First-principles data

We ran r2SCAN+rVV10 on a vacuum-separated HfO2 (011) slab containing 8 cation planes and constructed from the non-centrosymmetric orthorhombic structure (space group Pca2_1) (polar axis along c, under -3% biaxial strain, clean surfaces) (remark: not checked against measurements; includes the effect of the field from its faces' net charge; it may have no barrier to the lower form; only metastable) and found that its (E_slab − N·E_bulk)/(2A), with E_bulk at the same strain as the slab is 2.502 J m⁻², its energy relative to the unstrained bulk monoclinic (P21/c) phase is 807.4 meV per cation and its E − E_min (E_min: lowest energy found for this film) is 226 meV per cation.
When a surface Ga atom (bonded to 4 O, and to Cl of the adsorbate; 1.0 Å below the adsorbate-free surface's top heavy atom) beside the adsorbed product of the step O-H* + TiCl4 → O-TiCl3* + HCl on OH-terminated amorphous InGaZnO4 (6.9 OH nm⁻²) (θ = 0.86 nm⁻²) is calculated with HSE06 ΔSCF on r2SCAN+rVV10 geometries (remark: its lab check passed, but had no case like this; one small patch, and a learned potential made the glass; the surface is metastable, as it has a lower form; its calibration, in a metal, may not carry over; the product may have lower forms), the Ga 2p3/2 XPS peak position on a binding-energy scale zeroed at the adsorbate-free surface's vacuum level and calibrated with one measured line is 1122.46 eV.
We ran r2SCAN+rVV10 on an unsupported (-111) nanosheet comprising 6 cationic layers of m-HfO2 (P21/c) (bare, doped with 1 Zr for Hf per 44 Å² cell, dopants in the outermost cation layer) (remark: this method missed its lab check) and found that its segregation energy from the film's middle (negative if favorable) is -0.162 eV per Zr.
When rutile TiO2 with 1 Ti replaced by Al and 1 interstitial hydrogen in a supercell of 8 formula units (lowest-energy site configuration examined, film of (001) orientation biaxially strained to +2%, P1 space group, axes as in ideal rutile with b ≥ a) is calculated with PBEsol on r2SCAN+rVV10 geometries (remark: this method missed its lab check), the high-frequency dielectric constant along a is 6.13, the bb component of the electronic dielectric tensor is 6.23 and the optical-frequency dielectric constant for E ∥ c is 7.43.
We ran PBEsol ΔSCF on r2SCAN+rVV10 geometries on a Mo atom (in C8H25MoN4; bonded to 4 N, and to Ru of the surface) of reacted Mo(NMe2)4 (turned into C8H25MoN4 (with H from the slab, on Ru)) on H-covered Ru(0001) (θ = 1 ML, fcc sites) (θ = 0.99 nm⁻²) (remark: its lab check passed, but had no case like this; its calibration, in a metal, may not carry over; other products may be lower; less sure for a transition metal in a compound) and found that its Mo 3d5/2 XPS peak position on a Fermi-referenced binding-energy scale calibrated with one measured line is 229.17 eV.
We ran PBEsol ΔSCF on r2SCAN+rVV10 geometries on a Cl atom (in Cl3Si; bonded to Si, and to Zr of the surface; one of 2 alike) of the adsorbed product of the step O-H* + SiCl4 → O-SiCl3* + HCl on OH-terminated m-ZrO2(-111) (4.5 bridging OH nm⁻²) (θ = 0.75 nm⁻²) (remark: its lab check passed, but had no case like this; the product may have lower forms) and found that its Cl 2p3/2 XPS peak position on a binding-energy scale zeroed at the adsorbate-free surface's vacuum level and calibrated with one measured line is 204.99 eV.
When the reaction Ru(EtCp)(dmpd) → Ru(EtCp)* + dmpd* (Ru(EtCp)(dmpd) = (2,4-dimethylpentadienyl)(ethylcyclopentadienyl)ruthenium) at a full inhibitor layer of bis(dimethylamino)dimethylsilane (bound by SiMe2(NMe2)2 → SiC4H12N* + C2H6N*; 1.1 per nm²), less one molecule per cell, on pristine TiN(100) (1.78 nm² supercell) is calculated with r2SCAN+rVV10 (remark: not checked against measurements; from a constrained structure, not a true saddle; its electronic state is in doubt), the activation barrier from the adsorbed state is 2.46 eV.
When the reaction O-H* + Ru(EtCp)(dmpd) → O-Ru(EtCp)* + Hdmpd (Ru(EtCp)(dmpd) = (2,4-dimethylpentadienyl)(ethylcyclopentadienyl)ruthenium) on methyl-functionalized amorphous SiO2 (model of SiOCH) with 2.8 Si-CH3/nm² and 1.4 OH/nm² (1.45 nm² supercell, gas pressure 10 Pa) is calculated with transition-state theory on optB88-vdW//r2SCAN+rVV10 (remark: not checked against measurements; one patch of a glass that a learned potential made; the slab may have a lower form), the Arrhenius activation energy for product desorption into the gas phase at 250 °C is 1.70 eV and the 250 °C desorption rate constant of the gaseous product, as log10(k/s⁻¹) is 3.3.
We ran RPBE//r2SCAN+rVV10 on the reaction HfCpCl3 → HfCl3* + C5H5* (HfCpCl3 = trichloro(cyclopentadienyl)hafnium) on pristine Pt(111) (1.07 nm² supercell) (remark: r2SCAN+rVV10 missed its lab check on barriers; a lower path may exist; its electronic state is in doubt; the saddle covers only part of the step) and found that its activation barrier from the adsorbed state is 0.98 eV and its apparent activation energy relative to the separated reactants is 1.61 eV.
We ran RPBE ΔSCF on r2SCAN+rVV10 geometries on a Cl atom (bonded to 3 Ir of the surface) of the adsorbed product of the step BCl3 → BCl2* + Cl* on bare Ir(111) surface (θ = 0.98 nm⁻²) (remark: its lab check passed, but had no case like this; the product may have lower forms) and found that its Cl 2p3/2 XPS peak position on a Fermi-referenced binding-energy scale calibrated with one measured line is 198.84 eV.
When S in place of one Rh atom in the top plane of the Rh(110) surface is calculated with RPBE on rescaled rev-vdW-DF2 geometries (remark: the same calculation in rev-vdW-DF2 missed its lab check on pure metals), the formation energy of substitutional S on the Rh site relative to H2S(g) − H2(g) and Rh(s) is -1.02 eV and the energy change on moving the impurity to this site from an equivalent site 5.2 Å below the surface is -2.35 eV.
When interstitial B (B_i) in rhodium silicide [Pnma] (other low-energy B position, 3 Rh + 4 Si coordination, distance to nearest ideal Rh site 1.66 Å) is calculated with DFT (r2SCAN), the Bader charge on B is 0.03 e and the volume of the B atom's Bader basin is 7.0 Å^3.
We ran rev-vdW-DF2 on NH adlayer on the Mo(321) surface (surface cell area 1.11 nm²) and found that its E_f per adsorbate at 0.9 nm⁻² (average, referenced to NH3(g) and H2(g)) is -1.36 eV, its E_f per adsorbate at 3.6 nm⁻² (average, referenced to NH3(g) and H2(g)) is -1.36 eV, its E_f per adsorbate at 5.4 nm⁻² (average, referenced to NH3(g) and H2(g)) is -1.30 eV, its E_f per adsorbate at 7.2 nm⁻² (average, referenced to NH3(g) and H2(g)) is -1.25 eV, its E_f per adsorbate at 9.0 nm⁻² (average, referenced to NH3(g) and H2(g)) is -1.23 eV and its E_f per adsorbate at 10.8 nm⁻² (average, referenced to NH3(g) and H2(g)) is -1.13 eV.
We ran r2SCAN on HSE06 geometries on a vacancy of Ga next to interstitial H in zinc-blende GaAs [F-43m] (charge -1, spin 1/2, about Cs symmetry, nucleus: As with 4 Ga at 2.45 to 2.47 Å, 4.14 Å from the atom with the most spin, mean of 2 alike) (remark: probably depends on the cell's size; rough, as it's sensitive to the k-mesh) and found that its arsenic-75 quadrupolar coupling constant CQ is -5.00 MHz.
When the reaction Mo(CO)6 → Mo(CO)5* + CO* at a full inhibitor layer of butanal (bound by butanal → C4H7O* + ½ H2; 4.0 per nm²) on pristine W(110) (1.48 nm² supercell, gas pressure 10 Pa) is calculated with transition-state theory on optB88-vdW//r2SCAN+rVV10 (remark: not checked against measurements; from a constrained structure, not a true saddle; the inhibitors move aside, over an unknown barrier; the product can fall back, so it assumes a further step that takes 1 s; with estimated vibrations), the log10 of the site-normalized net reaction rate in s⁻¹ at 150 °C, with competing channels neglected is -12.7, the log10 of the site-normalized net reaction rate in s⁻¹ at 250 °C, with competing channels neglected is -11.0 and the log10 of the site-normalized net reaction rate in s⁻¹ at 350 °C, with competing channels neglected is -11.2.
When the reaction Si* + F* + HCOOH(g) → Si(HCOO)* + HF(g) at a top Si atom (originally bonded to 3 N and 1 F) on β-Si3N4(0001) facet functionalized with F at 6.0/nm² and NH at 6.0/nm² (1.50 nm² surface cell) is calculated with rev-vdW-DF2//r2SCAN+rVV10 (remark: not checked against measurements), the reaction energy of the ligand's uptake is 0.64 eV.